Computed values

Within optB88-vdW, ordered Zr0.25Ti0.75O2 (Cm) (remark: doubtful: it includes the strain energy of another functional's geometry) is found to have an energy of mixing from TiO2 and ZrO2 in the C2/m structure of 15.48 meV/atom.